First-principles data

| compound | symmetry | system | theory | remark | result |
|---|---|---|---|---|---|
| MgV2O6 (magnesium metavanadate) | Amm2, no. 38 | - | HSE06 | - | calculated band gap 3.6 eV |
| GaVSe4 | I-4, no. 82 | - | PBEsol | - | bulk modulus 21 GPa |
| MgZn2O3 | P3m1 | Li substituting for Mg (site 1 of 2), 1 in 6 | WC | doubtful: it includes the strain energy of another functional's geometry | substitution energy 3.4 eV |
| Mg4Te3Se | P-43m, no. 215 | - | r2SCAN+D3(BJ) | doubtful: it includes the strain energy of another functional's geometry | energy of mixing from MgTe and MgSe in the F-43m structure 13.73 meV/atom |
| CsRb3IrCuC4 | P3m1 | (11-20) surface, 10.9 Å film | PBEsol | - | ionization energy 1.9 eV |
| Ga2AlP3 | I-4m2, no. 119 | (100) slab, t_film = 5.8 Å | PBE+D3 | - | calculated smallest direct gap 0.678 eV |
| demicheleite-(I) (bismuth sulfoiodide) | Pnma, no. 62 | phosphorus at the sulfur position (P_S), 1 out of 8 | PBE+D3(BJ) | - | lattice constant a 8.426 Å; lattice constant b 4.161 Å; lattice constant c 10.21 Å; mean distance from the doped site to its 3 nearest neighbours 2.709 Å; change in volume per atom 0.095 % |
| W (tungsten) | Im-3m, no. 229 | (110) slab, t_film = 6.7 Å | BLYP+SOC | - | density of states within about 0.2 eV of the Fermi level 0.897 states/eV per atom |
| Hf2SnS2Se4 | Cm, no. 8 | - | HSE06@PBE | - | calculated band gap 1.1 eV |
| fluorite-type lutetium dihydride | Fm-3m, no. 225 | neutral hydrogen vacancy defect (Vac_H), calculated in a cell of 24 atoms | PBE | - | density of states within about 0.4 eV of the Fermi level 0.237 states/eV per atom |
| CdMgZnO3 | P1 | - | MACE-MPA-0 (machine-learned potential) | - | bulk modulus 99 GPa |
| Sc2S2Se | I-4m2, no. 119 | (100) slab, t_film = 11.3 Å | PBEsol | - | electron affinity 5.7 eV |
| monoclinic indium monoselenide | - | freestanding sheet, 3-layer-thick film | PBE+D3(BJ) | - | mean electron mass 0.30 m_e |
| MgGeN2 | P3m1 | (11-20) surface, 6.4 Å film | PBE+D3 | doubtful: it includes the strain energy of another functional's geometry | surface energy 1.4 J/m2 |
| C (carbon) | Fd-3m, no. 227 | (110) slab, H-capped slab of thickness 5.0 Å | HSE06@PBE | - | ionization energy 4.1 eV |
| WAl5 | P6322, no. 182 | neutral aluminum vacancy defect (Vac_Al) (site 2 of 3), calculated in a cell of 36 atoms | LDA | - | density of states within about 0.4 eV of the Fermi level 0.261 states/eV per atom |
| beta-silicon nitride | - | carbon at the nitrogen position (C_N) (site 1 of 2), 1 out of 24 | r2SCAN+rVV10 | - | net spin moment of the cell 1 μB; largest spin moment on one atom 0.402 μB |
| Ga2PAs | Pmn21 | (100) surface, 5.9 Å film | PBE+D3(BJ) | doubtful: it includes the strain energy of another functional's geometry | surface energy 0.9 J/m2 |
| rock-salt zirconium nitride | Fm-3m, no. 225 | neutral zirconium vacancy defect (Vac_Zr), 32-atom supercell, Zr-rich conditions | PBEsol | - | defect formation energy 3.6 eV |
| Hf2ZrSnSe8 | - | sheet | PBE | doubtful: the cell and its end members may not have kept one structure | energy of mixing from Hf3ZrSe8 and ZrSn3Se8 as such sheets 20.73 meV/atom |
| WMoSe4 | P-6m2, no. 187 | neutral tungsten vacancy defect (Vac_W), supercell size: 24 atoms, reference: pure elements | PET-OMat-S (machine-learned potential) | doubtful: it includes the strain energy of another functional's geometry | defect formation energy 4.1 eV |
| RbKSn2O3 | R-3m, no. 166 | - | LDA | - | hole mass (harmonic mean over directions) 0.145 m_e; shear modulus (Hill average) 22.43 GPa; Young's modulus (Hill average) 55.90 GPa; elastic constant C11 97.46 GPa; elastic constant C12 26.32 GPa; elastic constant C13 6.75 GPa |
| Sn2Si3C2Ge3 | R3m | (11-20) surface, 7.4 Å film | r²SCAN | doubtful: it includes the strain energy of another functional's geometry | surface energy 0.6 J/m2 |
| BaLaBi | Imm2 | (010) surface, 7.8 Å film | PET-OMAD-S (machine-learned potential) | - | surface energy 0.4 J/m2 |